First-principles data

Crystal	Space group	Case	Theory	Remark	Engineering tensile strain at peak stress [%]
ZrB2	P6/mmm, hexagonal	AlB2-type, uniaxial tension along [0001], other stress components relaxed	PBEsol	not checked against measurements	32.5
InP	P63mc, hexagonal	wurtzite phase, under uniaxial tensile stress in the [10-10] direction	r²SCAN	not checked against measurements	18.4
Rh	Fm-3m, cubic	[211] tensile deformation with full transverse and shear relaxation	PBEsol	not checked against measurements; in r2SCAN an instability sets in before the peak	15
V	Im-3m, cubic	[100] tensile deformation with full transverse and shear relaxation	PBEsol	not checked against measurements; in r2SCAN an instability sets in before the peak	17.5
Ge3N4	P63/m, hexagonal	β-Si3N4 prototype, stretched along [10-10] with all other strains free to relax	PBEsol	not checked against measurements	17.5
BAs	F-43m, cubic	[221] tensile deformation with full transverse and shear relaxation	RPBE	not checked against measurements	15
PtSi	Pnma, orthorhombic	MnP structure with b < a < c, under uniaxial tensile stress in the [010] direction	r²SCAN	not checked against measurements; in r2SCAN the structure is unstable, or nearly so, even before it's strained; earlier instabilities weren't tested	15
TiO2	I41/amd, tetragonal	anatase-type lattice, tensile strain along [110] under uniaxial stress, other stresses relaxed	RPBE	not checked against measurements; in r2SCAN an instability sets in before the peak	40